| formula | space group | system | functional | remark | result |
|---|---|---|---|---|---|
| MgAs2Te2Se2 | R-3m | - | vdW-DF-cx | - | cell volume per atom 24.9 Å³ per atom |
| Cd2SiAs4 | I-4, No. 82 | (103) face | r2SCAN meta-GGA | - | surface energy γ 0.22 J/m2 |
| HgGe2Si2O7 | P-1, No. 2 | - | HSE06, of the electrons alone, at long wavelengths | - | birefringence 0.283; optical refractive index 1.698 |
| ZnHf2S4 | P-4m2, No. 115 | - | r2SCAN, from the optical spectrum | - | free-carrier plasma frequency ωp 2.12 eV |
| ordered Ba0.5Ca0.5Al4 | P4/mmm, No. 123 | (101) face | r2SCAN meta-GGA | - | surface energy γ 0.87 J/m2 |
| Sr2CaSn6N6 | R-3, No. 148 | - | r2SCAN meta-GGA | - | E_f -0.31 eV/atom |
| Ru2ZnB | P-6m2 | - | r2SCAN meta-GGA | - | cell volume per atom 11.9 Å³ per atom |
| Co3Ga3O8 | R-3m, No. 166 | - | r2SCAN meta-GGA | - | E_f -1.71 eV/atom |
| PdBe2 | P63/mmc, No. 194 | - | r2SCAN meta-GGA | - | width of the hyperbolic energy window 0.00 eV; C* (CIE L*C*h) 2; color coordinate L* 79; colour coordinate a* -1; b* -2; smallest principal value of ħω_p 4.23 eV |
| SrLaGaSnO6 | P21, No. 4 | wavelength: 248, thickness: 2000, diameter: 50, bias: 3, gap: HSE06, bands: semilocal, hole mobility: 10.6, shift: 0.28 | a photodiode's simulation (drift-diffusion from r2SCAN and HSE06, with an input set by hand) | with an input set by hand | bandwidth (BW) as a photodiode 2.54 GHz; quantum efficiency η at λ = 248 nm 89 %; bandwidth-efficiency product 2.25 GHz; J_sat 869.3 A/cm² |
| TiVMn3Fe4Si3 | P3m1, No. 156 | - | r2SCAN meta-GGA | - | magnetic moment 0.17 Bohr magnetons per atom |
| HfSn(BO3)2 | R-3, No. 148 | - | HSE06 hybrid DFT | - | E_f -2.54 eV/atom |